Simulation summary

Compound  Symmetry  Case  Functional  Remark  Result
Sr₂ScNbO₆  P4/mcc, tetragonal  -  HSE06+BSE  -  real part of the complex refractive index at 589 nm with excitonic effects 2.268
3R-Lu₂CCl₂  -  at 1 gigapascals  HSE06+D3  -  mean atomic volume 20.1 Å³ per atom
Hg₃PI₃  Pm, monoclinic  -  r²SCAN  -  formation energy per atom -0.34 eV per atom
BaLa₂CdS₅  I4/mcm, tetragonal  -  HSE06  -  computed Eg 2.06 eV
Rh₄NiCu₅  P3m1, trigonal  -0.5% equibiaxial strain in (0001)  HISS  -  magnetic moment 0.48 μB/atom
InB₃P₄  Cm, monoclinic  -  MS1  -  mean atomic volume 19.2 Å³ per atom
Cd₄PbTe₅  R3̄m, rhombohedral  at 4.5 gigapascals  r2SCAN+SOC  doubtful  average DOS within approximately ±0.2 eV of the Fermi level 0.200 states/eV per atom
Sr₄Si₃O₁₀  I4/mmm, tetragonal  -  WC  -  effective mass of electrons 0.45 m_0
Hg₂Sn₂STe₃  Pmmm, orthorhombic  -  MS2  -  computed Eg 0.00 eV
Ga₄Al₃P₆As  R3m, rhombohedral  -1% equibiaxial strain in (101̄0)  HSE06  -  computed Eg (direct) 2.442 eV
SnTiO4  Cc  -  PBEsol  -  mean atomic volume 23.9 Å³ per atom
hexagonal ZrO  -  at 20 gigapascals  mBEEF  -  average DOS within approximately ±0.2 eV of the Fermi level 0.024 states/eV per atom
Fe₂Co₅Ni  I4/mmm, tetragonal  -1% axial strain in the [001] direction  r²SCAN  -  magnetic moment 1.91 μB/atom
RuPtPdCu  F-43m  -  SCAN+rVV10  -  average DOS within approximately ±0.2 eV of the Fermi level 0.742 states/eV per atom; average vF 2.623 10⁵ m/s; spin polarisation near the Fermi level -20.76 %; largest on-site spin moment 2.102 Bohr magnetons
C₅H₄I₂OS₂  C2/c, monoclinic  -  SevenNet-0+D3(BJ) (machine-learned potential)  -  mean atomic volume 15.1 Å³ per atom
NbNi₂  P6₃/mmc, hexagonal  -1% equibiaxial strain in (0001)  r²SCAN  -  strain perpendicular to the (0001) plane 0.754 %
CdHgSe2  P4/mmm  -  PBEsol  -  average DOS within approximately ±0.4 eV of the Fermi level 0.397 states/eV per atom
Sr2SnS3  C2/c  -  HSE06  -  computed Eg 2.52 eV
Pd₅AuIn₄  P4/mmm, tetragonal  +1% equibiaxial strain in (100)  r²SCAN  -  mean atomic volume 17.3 Å³ per atom
Mg₂Cd₈S₆TeSe₃  Pm, monoclinic  -  GW (G₀W₀@r2SCAN)  -  computed Eg 2.00 eV
Ti₂FeCoSb₂  R3m, rhombohedral  -  SevenNet-0 (machine-learned potential)  -  bulk modulus B0 118 GPa
W₂CoIr  Pmma, orthorhombic  -0.75% equibiaxial strain in (010)  PBEsol  -  mean atomic volume 13.7 Å³ per atom
Mn2CoPd3  Cmmm  -  SevenNet-l3i5 (machine-learned potential)  -  Voigt–Reuss–Hill shear modulus 44.38 GPa; VRH Young's modulus 118.2 GPa; VRH Poisson's ratio 0.331; longitudinal acoustic velocity (polycrystalline average) 4.341 km s⁻¹; transverse wave speed cT in a polycrystalline solid 2.180 km s⁻¹; elastic Debye temperature θD 298.7 K
Y₂PN₂  I4/mmm, tetragonal  -  PBEsol+SOC  -  average DOS within approximately ±0.2 eV of the Fermi level 0.430 states/eV per atom